First-principles data

| compound | case | method | remark | log10 of the first-order rate constant for reaction of the adsorbed species, in s⁻¹, at 250 °C |
|---|---|---|---|---|
| W (110), bare | reaction thiophene → C4H3S* + H* (by C-H scission), A = 1.13 nm², P = 10 Pa | transition-state theory on rev-vdW-DF2//r²SCAN+rVV10 | this method missed its lab check on sticking probabilities; with estimated vibrations | 5.6 |
| hydroxylated monoclinic ZrO₂(1̄11) facet bearing 4.5 bridging OH groups per square nanometer | reaction RuCpEt(CO)2 → Ru(C5H5)Et(CO)* + CO (RuCpEt(CO)2 = dicarbonyl(cyclopentadienyl)(ethyl)ruthenium), A = 1.33 nm², P = 10 Pa | transition-state theory on HSE06-D3(BJ)//r²SCAN+rVV10 | r2SCAN+rVV10 missed its lab check on sticking probabilities; with estimated vibrations | -5.1 |
| amorphous Si₃N₄ with 4.3 NH₂ and 4.3 NH per 100 Å² of surface | reaction [CH3O3S]* + HfCp(NMe2)3 → NMe2* + [CH3O3S]Hf(C5H5)(NMe2)2 (HfCp(NMe2)3 = (cyclopentadienyl)tris(dimethylamido)hafnium) at a full inhibitor layer of methanesulfonic acid (bound by MeSO3H + NH2* → CH3SO3* + NH3; 3.4 per nm²), A = 1.16 nm², P = 10 Pa | transition-state theory on optB88-vdW//r²SCAN+rVV10 | not checked against measurements; from a constrained structure, not a true saddle; its edge-sharing tetrahedra may be unusually reactive; one patch of a glass that a learned potential made; the slab has a lower form; with estimated vibrations | -29.5 |
| amorphous Al₂O₃ with 7.2 OH/nm² | reaction Mo(CO)6 → Mo(CO)5* + CO at a full inhibitor layer of benzotriazole (bound by benzotriazole + OH* → C6H4N3* + H2O; 3.6 per nm²), A = 1.11 nm², P = 10 Pa | transition-state theory on ωB97M-V//r²SCAN+rVV10 | not checked against measurements; from a constrained structure, not a true saddle; one patch of a glass that a learned potential made; the slab has a lower form; with estimated vibrations | -43.6 |